Computed values

HfNiSi<sub>3</sub> (Cmmm) by PET-OMat-S (machine-learned potential) => average volume per atom 14.9 Å^3/atom
V<sub>2</sub>NiCu (P4/mmm) by MACE-MPA-0 (machine-learned potential) => average volume per atom 12.5 Å^3/atom
LuOH (R-3m) by DFT-PBEsol => average volume per atom 11.5 Å^3/atom
SrLa2 (I4/mmm) by r2SCAN+SOC => average volume per atom 42.6 Å^3/atom